Formula  Symmetry  Case  Functional  Remark  Result
Cr6HoGe6  P6/mmm  -  HSE06  -  electronic density of states near the Fermi level (within about 0.4 eV) 0.479 states/eV per atom; spin polarization near the Fermi level -21.95 %; largest local magnetic moment (spin contribution) 3.515 Bohr magnetons
AlCo3Zr2  P6_3/mmc  Pt replacing Co, 5.56% Pt doping  PBEsol  doubtful: the average over energy may be far from the value at the Fermi level itself, and can even change the other way  electronic density of states near the Fermi level (within about 0.4 eV) 0.962 states/eV per atom